[r2SCAN+rVV10] adsorbate-free W(110), surface W atom (bonded to 10 W, and to N of the adsorbate; 0.1 Å above the adsorbate-free surface's top heavy atom; one of 2 alike) beside intact adsorbed N2H4, surface concentration Γ = 0.88 nm⁻²: W-W bond length (min) = 2.71 angstrom, longest W-W bond distance = 3.21 angstrom, surface–adsorbate W–N bond length = 2.28 angstrom